Computed values

Within HSE, As substituting for Ge in Co6SiGe2 in P-62m (1 in 6) (remark: doubtful: the cells may be in different spin or electronic states, so their differences needn't come from the stated change) is found to have a density of states within about 0.4 eV of the Fermi level of 0.177 states/eV per atom, a spin polarisation near the Fermi level of 20.74 %, a net spin moment of the cell of 22.98 μB and a largest spin moment on one atom of 1.789 μB.
Within SevenNet-l3i5 (machine-learned potential), Sr4RuO6 in R-3c is found to have a volume of 15.2 Å³ per atom.